Simulation summary

According to r²SCAN, Ag3 As1 O4 (R3c) (uniaxial [11-20] strain of +0.5%) has an E_strain of 0.018 meV per atom and a uniaxial stress σ (positive in tension) of 0.144 GPa. According to HSE06+D3, S8 Ti1 Zr3 (R-3m) has a cell parameter a of 7.198 Å, a c lattice constant of 18.27 Å, a D_calc of 3.512 g/cm³, a mean nearest-neighbour (NN) spacing of 2.483 Å, a shortest Zr–X distance (X in the first shell) of 2.538 Å and a longest Zr–neighbour distance in the first coordination sphere of 2.551 Å. According to rev-vdW-DF2, Mo3 S6 Te2 Ti1 (P3m1) ((0001) biaxial strain, ε = -1.6%) has a density of states within about 0.4 eV of the Fermi energy of 0.270 states/eV per atom, an E_strain of 7.381 meV per atom and a mean in-plane stress σ_∥ (positive = tensile) of -3.715 GPa. At the r²SCAN level, Br2 I1 Sc1 (C2/m) ((001) biaxial strain, ε = +1.2%) (remark: doubtful) shows an electron band mass of 1.63 m₀.